{"formula": "Sn(100) on a CaMoO4(001) (scheelite structure) substrate", "xc": "r²SCAN+rVV10", "spacing [Å]": 2.80}
{"formula": "Sb(0001) on a LaAlO3(11−20) (rhombohedral perovskite structure) substrate", "xc": "r²SCAN+rVV10", "spacing [Å]": 2.58}
{"formula": "Rh(111) on Sr2TiO4(001) (K2NiF4 structure)", "xc": "r²SCAN+rVV10", "spacing [Å]": 2.40}
{"formula": "Au(111) on a ZrO2(−111) (baddeleyite structure) substrate", "xc": "r²SCAN+rVV10", "spacing [Å]": 2.08}
{"formula": "Cu(111) on HfGeO4(001) (scheelite structure)", "xc": "r²SCAN+rVV10", "spacing [Å]": 2.10}
{"formula": "Ru(0001) on a NaCl(110) (rock salt structure) substrate", "xc": "r²SCAN+rVV10", "spacing [Å]": 2.67}
{"formula": "In(101) on an Al2O3(100) (β-gallia structure) substrate", "xc": "r²SCAN+rVV10", "spacing [Å]": 3.21}
{"formula": "CuZn(110) on a TiO2(101) (anatase structure) substrate", "xc": "r²SCAN+rVV10", "spacing [Å]": 1.96}